Calculated properties

## CSi3 in P-4m2, point defect As_C, dopant: As, 12.5%
DFT (PBEsol) results
a: 3.498 Å
c: 4.990 Å
average distance from the dopant site to its 4 nearest neighbors: 2.435 Å
relative change in volume per atom: 4.420 %